formula & symmetry & functional & result \\
\hline
IrAgLiF6 & #15 & r2SCAN & average partial charge on lithium by Bader partitioning 0.92 e; average partial charge on silver by Bader partitioning 0.91 e; average partial charge on iridium by Bader partitioning 2.11 e; average partial charge on fluorine by Bader partitioning -0.66 e \\
AlScGe & #63 & r2SCAN & average partial charge on scandium by Bader partitioning 1.48 e; average partial charge on aluminum by Bader partitioning 0.76 e; average partial charge on germanium by Bader partitioning -2.24 e \\
Ta4Nb5Pt2 & C2/m & r2SCAN & average partial charge on tantalum by Bader partitioning 0.33 e; average partial charge on niobium by Bader partitioning 0.41 e; average partial charge on platinum by Bader partitioning -1.68 e \\
Sc4AuSe2S & #10 & r2SCAN & average partial charge on gold by Bader partitioning -2.00 e; average partial charge on scandium by Bader partitioning 1.64 e; average partial charge on selenium by Bader partitioning -1.48 e; average partial charge on sulfur by Bader partitioning -1.59 e \\
PaHgBaCl6 & #163 & r²SCAN+rVV10 & average partial charge on barium by Bader partitioning 1.65 e; average partial charge on mercury by Bader partitioning 0.03 e; average partial charge on protactinium by Bader partitioning 2.49 e; average partial charge on chlorine by Bader partitioning -0.69 e \\
V2O3F2 & #2 & r²SCAN+U & average partial charge on vanadium by Bader partitioning 2.25 e; average partial charge on oxygen by Bader partitioning -1.02 e; average partial charge on fluorine by Bader partitioning -0.71 e \\
LaAgAu4Ga2 & R-3m & r2SCAN & average partial charge on lanthanum by Bader partitioning 1.73 e; average partial charge on silver by Bader partitioning 0.18 e; average partial charge on gold by Bader partitioning -0.74 e; average partial charge on gallium by Bader partitioning 0.53 e \\
AlGa2Ca8 & #71 & r2SCAN & average partial charge on calcium by Bader partitioning 1.16 e; average partial charge on gallium by Bader partitioning -3.09 e; average partial charge on aluminum by Bader partitioning -3.08 e \\
BiPd6Nb & #123 & r2SCAN & average partial charge on niobium by Bader partitioning 1.53 e; average partial charge on palladium by Bader partitioning -0.34 e; average partial charge on bismuth by Bader partitioning 0.48 e \\
Ga2MgH2F6 & #164 & r²SCAN+rVV10 & average partial charge on magnesium by Bader partitioning 1.81 e; average partial charge on gallium by Bader partitioning 1.80 e; average partial charge on hydrogen by Bader partitioning -0.30 e; average partial charge on fluorine by Bader partitioning -0.80 e \\
PtZrH & #129 & r2SCAN & average partial charge on zirconium by Bader partitioning 1.87 e; average partial charge on platinum by Bader partitioning -1.18 e; average partial charge on hydrogen by Bader partitioning -0.70 e \\
MoCr2PtN & P4/mmm & r2SCAN & average partial charge on molybdenum by Bader partitioning 1.09 e; average partial charge on chromium by Bader partitioning 1.06 e; average partial charge on platinum by Bader partitioning -1.53 e; average partial charge on nitrogen by Bader partitioning -1.69 e \\
Al5Ba5Ge & #187 & r2SCAN & average partial charge on barium by Bader partitioning 1.07 e; average partial charge on aluminum by Bader partitioning -0.65 e; average partial charge on germanium by Bader partitioning -2.10 e \\
ReSrH9 & #194 & r2SCAN & average partial charge on strontium by Bader partitioning 1.64 e; average partial charge on rhenium by Bader partitioning 1.26 e; average partial charge on hydrogen by Bader partitioning -0.32 e \\
Pt4ZrCa2Ge3 & #115 & r2SCAN & average partial charge on calcium by Bader partitioning 1.44 e; average partial charge on zirconium by Bader partitioning 1.63 e; average partial charge on platinum by Bader partitioning -1.18 e; average partial charge on germanium by Bader partitioning 0.07 e \\
Fe3CaSi4O12 & #5 & r²SCAN+U & average partial charge on calcium by Bader partitioning 1.63 e; average partial charge on iron by Bader partitioning 1.51 e; average partial charge on silicon by Bader partitioning 3.32 e; average partial charge on oxygen by Bader partitioning -1.62 e \\
LiNbO3-type ZnPbO3 & - & r2SCAN & average partial charge on lead by Bader partitioning 2.12 e; average partial charge on zinc by Bader partitioning 1.36 e; average partial charge on oxygen by Bader partitioning -1.16 e \\
BaScGe & P4/nmm & r2SCAN & average partial charge on barium by Bader partitioning 0.99 e; average partial charge on scandium by Bader partitioning 1.38 e; average partial charge on germanium by Bader partitioning -2.37 e \\
AgInBr4 & P-42c & r²SCAN+rVV10 & average partial charge on silver by Bader partitioning 0.47 e; average partial charge on indium by Bader partitioning 1.45 e; average partial charge on bromine by Bader partitioning -0.48 e \\
WPuTlO6 & #74 & r²SCAN+U & average partial charge on thallium by Bader partitioning 0.87 e; average partial charge on plutonium by Bader partitioning 2.70 e; average partial charge on tungsten by Bader partitioning 3.26 e; average partial charge on oxygen by Bader partitioning -1.14 e \\
MnKPO4 & #2 & r²SCAN+U & average partial charge on potassium by Bader partitioning 0.88 e; average partial charge on manganese by Bader partitioning 1.54 e; average partial charge on phosphorus by Bader partitioning 3.86 e; average partial charge on oxygen by Bader partitioning -1.57 e \\
Ba3SiSe5 & Pnma & r²SCAN+rVV10 & average partial charge on barium by Bader partitioning 1.47 e; average partial charge on silicon by Bader partitioning 2.31 e; average partial charge on selenium by Bader partitioning -1.34 e \\
Sc4Pd3Au2 & C2/m & r2SCAN & average partial charge on scandium by Bader partitioning 1.60 e; average partial charge on palladium by Bader partitioning -1.15 e; average partial charge on gold by Bader partitioning -1.48 e \\
Pt4Sr2GeSb3 & #115 & r2SCAN & average partial charge on strontium by Bader partitioning 1.45 e; average partial charge on platinum by Bader partitioning -1.05 e; average partial charge on germanium by Bader partitioning 0.24 e; average partial charge on antimony by Bader partitioning 0.35 e \\